Calculated properties

compound; space group; system; method; remark; principal ¹³C hyperfine coupling constant of smallest magnitude [MHz]; ¹³C hyperfine tensor eigenvalue with the second-largest absolute value [MHz]; largest-magnitude principal value of the ¹³C hyperfine tensor [MHz]; core spin-polarisation contribution to the ¹³C Fermi contact term [MHz]
C; Fd-3m; W on C's site, charge -1, spin 1/2, about D2d symmetry, nucleus: C with 4 C at 1.50 to 1.56 Å, 2.6 Å from the atom with the most spin, mean of 8 alike; HSE; -; 10.1; 10.6; 14.2; -0.57
4H-SiC; -; platinum replacing silicon (Pt_Si), 4H polytype, charge -2, spin 1, on the hexagonal site of Si, about C3v symmetry, nucleus: C with 4 Si at 1.87 to 1.90 Å, 4.78 Å from the atom with the most spin, mean of 6 alike; HSE; the ground state is unsure; 8.08; 8.14; 12.3; -1.29